zinc-blende GaAs (No. 216)
functional: LDA
Vickers hardness (empirical estimate): 6.714 GPa
longitudinal speed of sound in a polycrystal: 5.016 km/s
transverse speed of sound in a polycrystal: 2.875 km/s
elastic Debye temperature: 337.7 K
measured: Knoop hardness 750 kgf/mm², or 7.35 GPa (cubic, 298 K), longitudinal speed of sound 5.2 km/s (293 K), transverse speed of sound 3.35 km/s (single crystal, 300 K, piezoelectrically active shear mode), Debye temperature 344 K (0 K)